First-principles data

Q: What does DFT-r2SCAN give for monoclinic Cu2SiS3?
A: The band edge's slope at 300 K (conduction edge at a fixed lattice) is -0.39 meV/K, the band edge's zero point shift (conduction edge at a fixed lattice) is -85 meV and the band edge's shift at 300 K (conduction edge at a fixed lattice) is -157 meV.